Calculated properties

Crystal, Space group, Functional, Result
η-carbide W6Fe6C, -, r²SCAN, saturation magnetization 0.98 T; spin polarization at EF 17 %
ScMnRu, "Imma, #74", r²SCAN, average Bader volume of Sc 11.2 Å³; average Bader volume of Mn 15.1 Å³; average Bader volume of Ru 22.2 Å³
Rb2ScPu3O12, "C2/m, #12", r²SCAN+U, Pu 5f orbital occupancy per atom 4.7; occupied Pu 5f band centre relative to the VBM -2.03 eV; O 2p orbital occupancy per atom 4.5; occupied O 2p band centre relative to the VBM -2.62 eV
Ti6Fe5Cu, "Immm, #71", r²SCAN, saturation magnetization 0.11 T; spin polarization at EF -24 %
VO2(B), C2/m, r²SCAN+U, average Bader charge of V 2.20 e; average Bader charge of O -1.10 e
Li2Sr4Al2Ta2ON8, "P2_1/c, #14", r²SCAN, modulus of rigidity 52.5 GPa; E-modulus 131 GPa; Poisson's coefficient ν 0.25; crystal density 5.35 g/cm^3; bulk modulus of elasticity 81.7 GPa; universal anisotropic index 0.67
AgMnBrCl6, "C2, #5", r²SCAN+U+rVV10, magnetic moment per atom 0.00 μB/atom
Hf3Pd12Al, P4/mmm, r²SCAN, bare plasma frequency ωpl 2.56 eV; root-mean-square Fermi velocity 6.06 ×10⁵ m/s; figure of merit ρ0λ 48.0 ×10⁻¹⁶ Ω m²; lowest plasma frequency ωp 1.58 eV; max. plasma freq. 2.93 eV; product of bulk resistivity and mean free path (ρ0λ) along the optimal axis 36.4 ×10⁻¹⁶ Ω m²